Calculated properties

Formula, Space group, Method, Remark, ΔHf [eV/atom], experiment
Cs2Ni3Te4, Fmmm, TM, doubtful: it includes the strain energy of another functional's geometry, -0.48, -
TlCuSe, P4/nmm, LDA, doubtful: it includes the strain energy of another functional's geometry, -0.16, "formation enthalpy = -80.5 kJ/mol (298 K, EMF)"